Calculated properties

Q: What does ωB97X-D3(BJ) give for the gas-phase reaction Ru(chd)(CO)2 + Si(OH)3(Si(OH)3) → Ru(Si(OH)3)2(chd)(CO)2 (second reactant: a molecular model of an oxygen vacancy, which is an Si-Si bond; surface modeled: silica; chd: 1,3-cyclohexadiene)?
A: The ΔS‡ (298 K, 1 bar, singlet path, vs. separated reactants) is -213.0 J/(mol K) and the ZPE contribution to ΔH‡ relative to the separated reactants on the singlet surface is 4.8 kJ mol⁻¹.

Q: What does r2SCAN+rVV10 give for a Hf atom (in Cl2Hf; bonded to 2 Cl, and to 2 O of the surface) of the adsorbed product of the step O-H* + O-HfCl3* → (O)2HfCl2* + HCl (earlier: HfCl4 binds at O-H and loses Cl as HCl) on hydroxylated (-111) face of monoclinic-phase HfO2 bearing 2.3 terminal and 2.3 bridging OH groups per square nanometer (at a coverage of 0.76/nm²) (remark: the product may have lower forms)?
A: The minimum Hf–Cl bond length is 2.35 angstrom, the longest Hf-Cl bond distance is 2.39 angstrom, the shortest adsorbate–surface Hf–O distance is 1.87 angstrom, the length of the longest bond from hafnium to surface oxygen is 1.92 angstrom and the vertical offset Δz from the highest non-H atom of the pre-adsorption surface is 0.9 angstrom.

Task: estimate the HSE06 (relaxed in HSE06) result for one added water molecule (whole or as two hydroxyls) in amorphous In-Ga-Zn oxide (In:Ga:Zn = 4:2:3) (at a site beside a void where it rests at charge 0 as two hydroxyls, with O bonded to Zn at 2.00 Å, In at 2.28 Å, In at 2.30 Å, and O bonded to Ga at 1.92 Å, In at 2.25 Å, Fermi level at the conduction band minimum, against water vapour) (remark: a learned potential made the glass; not checked against measurements, and a related check on crystals missed; without dispersion; one site in one model).
Answer: energy required to form the defect in charge state 0 -1.36 eV

Q: What does rev-vdW-DF2 give for the reaction MoO(C6H6)* → MoO* + C6H6* on Mo(111) (remark: this method missed its lab check; no saddle, as the path falls straight to the products)?
A: The energy barrier of the proposed pathway from the adsorbed reactant is 0.68 eV.

Task: estimate the r²SCAN result for tetragonal (P42/nmc) ZrO2 with Y on 12.5% of the cation sites, Ti on 6.25% of the cation sites and compensating vacancies on 3.12% of the O sites (stress-free, one quasi-random Zr26Y4Ti2O62 cell) (remark: not checked against measurements).
Answer: pseudocubic short-axis length 5.109 angstrom, intermediate edge length of the pseudocubic cell 5.133 angstrom and long-axis lattice parameter of the pseudocubic cell 5.173 angstrom

Task: estimate the r2SCAN+rVV10 result for orthorhombic Pca2_1 ZrO2 doped with Ge on 6.25% of the cation sites, with uncompensated vacancies on 3.12% of the O sites (zero external stress, one Zr30Ge2O62 SQS supercell, one domain, index 1 for the long axis and 3 for the polar axis, pointing along P relative to fluorite) (remark: functionals disagree widely).
Answer: clamped-ion piezoelectric constant e33 0.64 C m⁻² and relaxed-ion minus clamped-ion piezoelectric constant e33 -2.57 C m⁻²

Q: What does HSE06 give for the Al-N pair (AlGa–NO) in IGZO (InGaZnO4) (P2/m) (Ga and Zn ordered in rows, charge +2, spin 1/2, on the O site with 2 Ga and 2 Zn at a mean 1.99 Å, about Cs symmetry, nucleus: Zn with 3 O at 1.97 to 1.98 Å and 1 N at 2.12 Å, 2.12 Å from the atom with the most spin, mean of 2 alike) (remark: the isotropic part lacks core polarization)?
A: The ⁶⁷Zn isotropic hyperfine interaction A_iso is 18.7 MHz and the axial component (A∥ − A_iso)/2 of the ⁶⁷Zn hyperfine tensor is 4.63 MHz.

Task: estimate the PBEsol + Boltzmann transport with a constant relaxation time result for Zr2Ni2In (P4/mbm) (relaxed using the r2SCAN functional) (remark: the same calculation in r2SCAN missed its lab check on Hall coefficients for a constant mean free path; so anisotropic that a polycrystal's value can lie far from the mean).
Answer: normal Hall coefficient at 295 K (low field along a, negative for n-type conduction) 2.84 ×10⁻¹⁰ m³/C, ordinary weak-field Hall coefficient at 295 K with the field along the c axis (negative for electron-like carriers) 7.64 ×10⁻¹⁰ m³/C and ordinary ⟨RH⟩ (295 K, B → 0, orientation average) 4.44 ×10⁻¹⁰ m³/C